We ran r2SCAN on As migration by the interstitial mechanism in HfO2 (monoclinic, charge -1) (remark: this method missed its lab check) and found that its migration barrier (within the (1 0 0) plane) is 1.73 eV. We ran r2SCAN on a hole trapped by its own lattice distortion in Ba(ClO3)2·H2O (C2/c) and found that its trapping energy is 1.16 eV, its level above valence band is 2.74 eV and its distortion energy is 1.58 eV. We ran r2SCAN+rVV10 with HSE06 band edges on a Zn-on-Cd antisite defect in CdZnTe2 (cadmium zinc telluride) (P3m1) (in the growth that favours it most) and found that its formation energy with Fermi level in mid gap is -0.06 eV. We ran r2SCAN with HSE06 band edges on N on O's site in La3AlO6 (Cmc21) (site 4a at 0 0.45 0.69) (remark: further charges may be stable) and found that its unpaired electrons (charge +3) is 2, its unpaired electrons (charge +2) is 1, its unpaired electrons (charge 0) is 1 and its unpaired electrons (charge -1) is 0.00. When the (001) face of Ru2Ge3 (ruthenium germanide) (P-4c2) (top layer Ru, then 2 Ge, from the bulk band edges) is calculated with r2SCAN, the electron affinity is 3.48 eV. When the (10-10) face of Ti2AlN (titanium aluminum nitride) (P6_3/mmc) (top layer a half-occupied layer of N, then Ti2Al) is calculated with r2SCAN, the outer atoms move out from slab middle (N) is -0.13 Å. We ran r2SCAN with HSE06 band edges on a F-on-N antisite defect in Sr2BN2F (Pnma) (site 4c at 0.32 0.25 0.73) (remark: further charges may be stable) and found that its zero phonon line (electron capture at charge +2) is 2.77 eV, its relaxation energy (electron capture at charge +2) is 2.03 eV, its mean phonon energy (electron capture at charge +2) is 32 meV, its lower bound on the Huang Rhys factor (electron capture at charge +2) is 63.8 and its classical barrier to nonradiative capture (electron capture at charge +2) is 0.07 eV. We ran r2SCAN+rVV10 on GaSe2 (P1) and found that its volume is 25.4 Å³ per atom. When BaSrRhGa (R3m) is calculated with r2SCAN+rVV10, the exfoliation energy is 40.3 meV/Å², the exfoliation energy is 163 meV/atom, the layer states at Fermi level is 0.83 per eV per atom, the layer step in vacuum level is 0.07 eV and the layer thickness between outermost nuclei is 4.11 Å. We ran HSE06 on the (01-15) face of C18H6Ca3O12 (R-3) (top layer O (out of CO3), then CO2 (out of CO3), H and HC3O, from the bulk band edges) and found that its electron affinity is 3.31 eV. When the (210) face of Mn3SiO4F2 (Pnma) (top layer Mn, then F (out of OF), O (out of OF) and MnSiO2, from the bulk band edges) is calculated with HSE06, the electron affinity is 1.67 eV. We ran DD-RSH-CAM on a Ti-on-Zr antisite defect in Zr3TiO8 (zirconium titanium oxide) (I-42m) (site 4d at 0 0.5 0.25) and found that its transition level above valence band (+3/+2) is 1.39 eV, its transition level below conduction band (+3/+2) is 4.74 eV, its transition level above valence band (+2/0) is 1.59 eV, its transition level below conduction band (+2/0) is 4.55 eV, its transition level above valence band (0/-1) is 4.09 eV and its transition level below conduction band (0/-1) is 2.05 eV. When the (001) face of ErPt2Si2 (erbium platinum silicide) (P4/nmm) (top layer Pt, then 2 Si) is calculated with r2SCAN, the work function is 4.85 eV. We ran r2SCAN+U on the (100) face of Ni2Ba2ClF7 (P2_1/m) (top layer 2 F, then 2 F and Ba) and found that its surface energy is 0.42 J/m². When the (100) surface of Pd3As (I-4) (ending in Pd over As) is calculated with r2SCAN, the work function is 4.76 eV. When the (010) face of Bi3FeO6 (bismuth iron oxide) (Cmc2_1) (top layer 2 O, then O) is calculated with r2SCAN+U, the moment within spheres of topmost atoms (Fe) is 3.70 μB. We ran r2SCAN with HSE06 band edges on a missing F atom in K3CO3F (R-3c) and found that its unpaired electrons (charge +1) is 0.00, its unpaired electrons (charge 0) is 1 and its unpaired electrons (charge -1) is 0.00. We ran r2SCAN on the (10-10) face of Er5Ge3C (P6_3/mcm) (top layer Er, then Ge) and found that its work function is 3.17 eV. We ran r2SCAN with HSE06 band edges on an Al-on-S antisite defect in CuAu-ordered AlCuS2 and found that its zero phonon line (electron capture at charge +1) is 1.62 eV, its relaxation energy (electron capture at charge +1) is 0.25 eV, its mean phonon energy (electron capture at charge +1) is 33 meV, its lower bound on the Huang Rhys factor (electron capture at charge +1) is 7.4, its classical barrier to nonradiative capture (electron capture at charge +1) is 1.93 eV and its emission peak if radiative (electron capture at charge +1) is 1.38 eV. When interstitial In in In2Se3 (Imm2) (in the growth that favours it most) is calculated with r2SCAN+rVV10 with HSE06 band edges (remark: further charges may be stable), the formation energy with Fermi level in mid gap is 1.01 eV. We ran r2SCAN with HSE06 band edges on an Al-on-Ge substitution in tetragonal Er2Ge2O7 (remark: further charges may be stable) and found that its unpaired electrons (charge 0) is 1 and its unpaired electrons (charge -1) is 0.00. We ran r2SCAN on the (100) face of Zr-Co-In-Sn compound Zr4Co2In4Sn (P2/m) (top layer a half-occupied layer of Sn, then In) and found that its outer atoms move out from slab middle (Sn) is 0.18 Å. When Fe at an interstitial site in MgO (magnesium oxide) is calculated with DD-RSH-CAM (remark: further charges may be stable), the emission width at 300 K (hole capture at charge +1) is 0.83 eV. When Pb vacancy in rock-salt PbTe (Fm-3m) (in the growth that favours it most) is calculated with r2SCAN+rVV10 with HSE06 band edges (remark: further charges may be stable), the formation energy with Fermi level in mid gap is 0.08 eV. We ran DD-RSH-CAM on a Mg-on-Sc substitution in Sc2Se3 (scandium selenide) (Fddd) (site 16g at 0.12 0.12 0.38) and found that its transition level above valence band (0/-1) is 0.01 eV and its transition level below conduction band (0/-1) is 1.70 eV. We ran r2SCAN with HSE06 band edges on Al on C's site in Cs2PtC2 (P-3m1) and found that its emission width at 300 K (hole capture at charge -1) is 0.32 eV. When a Mg-on-Si substitution adjacent to Cu at an interstitial site in quartz (SiO2) (P3_221) is calculated with HSE06 (remark: the host may rearrange around Mg_Si–Cu_i(-3); Mg_Si–Cu_i(-3) may not be converged; Mg_Si–Cu_i can rearrange into a lower defect), the metastable transition level above valence band (-2/-3) is 7.08 eV and the metastable transition level below conduction band (-2/-3) is 0.70 eV. We ran HSE06 on interstitial Ta in LiTaO3 (Pnma) (remark: From another starting structure this defect rearranged the whole cell, so a lower form exists, its energies are upper limits, and its levels may be wrong) and found that its transition level above valence band (+5/+4) is 3.26 eV, its transition level below conduction band (+5/+4) is 0.98 eV, its transition level above valence band (+2/+1) is 3.39 eV and its transition level below conduction band (+2/+1) is 0.85 eV. We ran r2SCAN on the (001) surface of SrAu2ZnSn (I-4m2) (ending in half a plane of Au over Sr) and found that its work function is 3.43 eV. When interstitial H in BaNbSbO6 (P-31c) is calculated with r2SCAN with HSE06 band edges (remark: further charges may be stable), the zero phonon line (hole capture at charge 0) is 3.55 eV, the relaxation energy (hole capture at charge 0) is 0.62 eV, the mean phonon energy (hole capture at charge 0) is 76 meV, the lower bound on the Huang Rhys factor (hole capture at charge 0) is 8.1, the classical barrier to nonradiative capture (hole capture at charge 0) is 3.50 eV and the emission peak if radiative (hole capture at charge 0) is 2.94 eV. When a missing S atom in delta-GeS2 (I4_1/acd) (site 16d at 0 0.25 0.01) is calculated with HSE06 (remark: further charges may be stable), the transition level above valence band (+2/0) is 0.77 eV, the transition level below conduction band (+2/0) is 2.58 eV, the transition level above valence band (0/-1) is 2.64 eV, the transition level below conduction band (0/-1) is 0.71 eV, the transition level above valence band (-1/-2) is 3.11 eV and the transition level below conduction band (-1/-2) is 0.24 eV. When a Sn self-interstitial in In4Sn3O12 (indium tin oxide) (P1) is calculated with DD-RSH-CAM (remark: further charges may be stable), the transition level above valence band (+1/0) is 3.76 eV and the transition level below conduction band (+1/0) is 0.00 eV.